{"formula": "LiPO2", "sg": "P4mm", "xc": "DFT-r2SCAN", "hole conductivity effective mass (directional harmonic mean) [m0]": 0.924}
{"formula": "HfSiC2", "sg": "P63mc", "xc": "vdW-DF-cx", "hole conductivity effective mass (directional harmonic mean) [m0]": 1.349}
{"formula": "Ca3ZnO4", "sg": "P-6m2", "xc": "DFT-r2SCAN", "hole conductivity effective mass (directional harmonic mean) [m0]": 1.990}
{"formula": "BiSbSe2Te", "sg": "R3m", "xc": "GLLB-SC", "hole conductivity effective mass (directional harmonic mean) [m0]": 0.151}
{"formula": "CaGaGeH", "sg": "P3m1", "case": "+1% biaxial strain in the (0001) plane", "xc": "DFT-PBE", "remark": "doubtful", "hole conductivity effective mass (directional harmonic mean) [m0]": 0.283}
{"formula": "In4AlN5", "sg": "C2/m", "case": "+2% biaxial strain parallel to (001)", "xc": "PBE+D3", "hole conductivity effective mass (directional harmonic mean) [m0]": 0.608}
{"formula": "Cd2TeSe", "sg": "Cm", "case": "uniaxial [010] strain of +3%", "xc": "DFT-PBEsol", "hole conductivity effective mass (directional harmonic mean) [m0]": 0.113}
{"formula": "Cs4CdAsP", "sg": "R3m", "xc": "DFT-r2SCAN", "hole conductivity effective mass (directional harmonic mean) [m0]": 1.354}
{"formula": "PbBi2RuO6", "sg": "R32", "case": "under an applied pressure of 6 GPa", "xc": "DFT-r2SCAN", "hole conductivity effective mass (directional harmonic mean) [m0]": 1.365, "largest local magnetic moment (spin contribution) [μB]": 1.413}
{"formula": "BiVC2", "sg": "R3m", "xc": "PBE+D3(BJ)", "remark": "doubtful: the gap is so narrow that the bands may be inverted", "hole conductivity effective mass (directional harmonic mean) [m0]": 0.517}
{"formula": "AlB3N4", "sg": "Pmm2", "case": "under an applied pressure of 2 GPa", "xc": "optB88-vdW", "remark": "doubtful", "hole conductivity effective mass (directional harmonic mean) [m0]": 1.183}
{"formula": "BiAlO3", "sg": "R3", "xc": "DFT-PBE", "hole conductivity effective mass (directional harmonic mean) [m0]": 1.593}
{"formula": "Pb2SnI6", "sg": "P3m1", "case": "+1.5% biaxial strain parallel to (0001)", "xc": "rev-vdW-DF2", "remark": "doubtful", "hole conductivity effective mass (directional harmonic mean) [m0]": 1.092}
{"formula": "SrSe", "sg": "Fm-3m", "xc": "DFT-PBEsol", "hole conductivity effective mass (directional harmonic mean) [m0]": 0.394}
{"formula": "HfTiO4", "sg": "P21", "case": "uniaxial [100] strain of +1%", "xc": "DFT-PBE", "remark": "doubtful", "hole conductivity effective mass (directional harmonic mean) [m0]": 2.820}
{"formula": "La2ScAlO6", "sg": "P4/mmm", "xc": "DFT-PBEsol", "hole conductivity effective mass (directional harmonic mean) [m0]": 0.741}
{"formula": "GeSc4Te7", "sg": "P-3m1", "case": "+1.6% biaxial strain in the (0001) plane", "xc": "LAK", "hole conductivity effective mass (directional harmonic mean) [m0]": 0.519}
{"formula": "MgZnO2", "sg": "P-3m1", "case": "under uniaxial strain of +2.4% in the [11-20] direction, other dimensions fixed", "xc": "DFT (LDA)", "hole conductivity effective mass (directional harmonic mean) [m0]": 1.252}
{"formula": "Sr2CaWO6", "sg": "Pmmn", "xc": "DFT-PBE", "hole conductivity effective mass (directional harmonic mean) [m0]": 1.732}
{"formula": "Mg4NAsCl2", "sg": "I-4m2", "xc": "DFT-PBEsol", "remark": "doubtful", "hole conductivity effective mass (directional harmonic mean) [m0]": 0.775}
{"formula": "Ba2ZrPbO6", "sg": "Fm-3m", "case": "+1.5% biaxial strain parallel to (111)", "xc": "WC", "hole conductivity effective mass (directional harmonic mean) [m0]": 1.348}
{"formula": "Sc2In2Al3N7", "sg": "R3m", "case": "-3% biaxial strain in the (0001) plane", "xc": "DFT-PBEsol", "hole conductivity effective mass (directional harmonic mean) [m0]": 0.591, "strain energy [meV/atom]": 32.70, "mean in-plane normal stress in the tension-positive convention [GPa]": -17.51}
{"formula": "HgMg3S2Se2", "sg": "P3m1", "xc": "DFT (LDA)", "hole conductivity effective mass (directional harmonic mean) [m0]": 0.312}
{"formula": "Li2AgAlN2", "sg": "Pmn21", "xc": "WC", "hole conductivity effective mass (directional harmonic mean) [m0]": 1.738}
{"formula": "AuBiSSe", "sg": "R3m", "case": "under an applied pressure of 3 GPa", "xc": "PBEsol+D3", "hole conductivity effective mass (directional harmonic mean) [m0]": 0.532}
{"formula": "Ge2SiN4", "sg": "Imma", "case": "+3.6% [001]/[100] shear strain", "xc": "DFT-PBEsol", "remark": "doubtful", "hole conductivity effective mass (directional harmonic mean) [m0]": 0.890}
{"formula": "Sn3SrNb2O9", "sg": "P-3m1", "xc": "BLYP", "hole conductivity effective mass (directional harmonic mean) [m0]": 0.681}
{"formula": "W2SSe3", "sg": "Pmn21", "case": "(001) plane strained biaxially by -2.25%, remaining dimensions unchanged", "xc": "DFT (LDA)", "hole conductivity effective mass (directional harmonic mean) [m0]": 0.886}
{"formula": "YPb2TaO6", "sg": "Amm2", "case": "+1.5% uniaxial strain along [010]", "xc": "DFT-PBE", "hole conductivity effective mass (directional harmonic mean) [m0]": 0.784, "strain energy [meV/atom]": 1.187, "tension-positive uniaxial stress [GPa]": 1.533}
{"formula": "CdF2", "sg": "Pbcn", "xc": "GLLB-SC", "remark": "doubtful", "hole conductivity effective mass (directional harmonic mean) [m0]": 3.253}
{"formula": "Al3TaO7", "sg": "C2221", "xc": "DFT-PBE", "remark": "doubtful", "hole conductivity effective mass (directional harmonic mean) [m0]": 1.885}
{"formula": "CaTiMoO6", "sg": "P312", "xc": "LAK", "remark": "doubtful", "hole conductivity effective mass (directional harmonic mean) [m0]": 2.042}